DFT results

the (110) NiSi64 surface (space group P-43m, cubic) (NiSi16-terminated, with 16 Si beneath and, on the other side, terminated by 16 Si, with 16 Si and 16 Si beneath) was studied in r²SCAN, where its mean specific surface energy equals 1.64 J/m² and its azimuthally averaged mean surface stress (tensile > 0) equals 0.7 N/m.

Within r²SCAN, the (11-2) surface of TaW (space group Cm) (ending in TaW over TaW) is found to have a mean specific surface energy of 3.06 J/m² and an azimuthally averaged mean surface stress (tensile > 0) of 4.0 N/m.